Simulation summary

Crystal; Space group; Theory; Result; experiment
shandite-type SnInCo3S2; -; r²SCAN+rVV10; "theoretical density 7.41 g cm⁻³; formation energy with respect to competing phases 11 meV per atom; cohesion energy 4.25 eV/atom"; -
In4Te3SeCl4; Pm; r²SCAN+rVV10; "theoretical density 4.65 g cm⁻³; formation energy with respect to competing phases 51 meV per atom; cohesion energy 3.04 eV/atom"; -
CuCsO2; Cmcm; r²SCAN+rVV10; "theoretical density 4.44 g cm⁻³; formation energy with respect to competing phases -55 meV per atom; cohesion energy 3.82 eV/atom"; -
RhCuRb2Br6; Fm-3m; r²SCAN+rVV10; "theoretical density 5.04 g cm⁻³; formation energy with respect to competing phases 33 meV per atom; cohesion energy 3.13 eV/atom"; -
CaNaBN2; I4mm; DFT (r2SCAN); "theoretical density 2.52 g cm⁻³; cohesion energy 4.86 eV/atom"; -
TlPb(CO3)F; P-6m2; DFT (r2SCAN); "theoretical density 6.81 g cm⁻³; formation energy with respect to competing phases 12 meV per atom; cohesion energy 4.73 eV/atom"; -
PaTaTc2; Fm-3m; DFT (r2SCAN); "theoretical density 14.08 g cm⁻³; formation energy with respect to competing phases 207 meV per atom; cohesion energy 6.96 eV/atom; DOS at the Fermi level 0.76 per eV per atom"; -
Hf9Mg4Li2N14; P-3m1; DFT (r2SCAN); "theoretical density 9.89 g cm⁻³; formation energy with respect to competing phases 34 meV per atom; cohesion energy 6.30 eV/atom; DOS at the Fermi level 0.10 per eV per atom"; -
Pt3Se2I2; R3m; DFT-PBE; "theoretical density 5.35 g cm⁻³; formation energy with respect to competing phases 126 meV per atom; cohesion energy 3.63 eV/atom"; -
Ba3NaS3Br; R3m; vdW-DF-cx; "theoretical density 3.83 g cm⁻³; formation energy with respect to competing phases 76 meV per atom"; -
InCoLi2; I-4m2; DFT (r2SCAN); "theoretical density 5.00 g cm⁻³; formation energy with respect to competing phases 219 meV per atom; cohesion energy 2.62 eV/atom; DOS at the Fermi level 0.40 per eV per atom"; -
AgMg3K2Sb3; P-62m; DFT (r2SCAN); "theoretical density 4.08 g cm⁻³; formation energy with respect to competing phases 57 meV per atom; cohesion energy 2.47 eV/atom"; -
Ir2CsP2; I4/mmm; DFT (r2SCAN); "theoretical density 8.55 g cm⁻³; formation energy with respect to competing phases -123 meV per atom; cohesion energy 5.11 eV/atom; DOS at the Fermi level 0.22 per eV per atom"; -
NiCuBe2; Fm-3m; DFT (r2SCAN); "theoretical density 6.38 g cm⁻³; formation energy with respect to competing phases 25 meV per atom; cohesion energy 4.30 eV/atom; DOS at the Fermi level 0.36 per eV per atom"; -
CrB-type manganese monoboride; -; DFT (r2SCAN); "theoretical density 6.54 g cm⁻³; formation energy with respect to competing phases 11 meV per atom; cohesion energy 5.17 eV/atom; DOS at the Fermi level 0.31 per eV per atom"; MnB (orthorhombic, Pnma): density 6.45 g/cm³ (298 K)
AlBeNaF6; P-31c; DFT (r2SCAN); "theoretical density 3.04 g cm⁻³; formation energy with respect to competing phases 81 meV per atom; cohesion energy 5.02 eV/atom"; -